Formula	experiment	Functional	Formation enthalpy [eV atom⁻¹]
monoclinic NiP<sub>2</sub>	formation enthalpy = -40 kcal/mol, or -0.578 eV/atom (298 K)	r²SCAN+rVV10	-0.42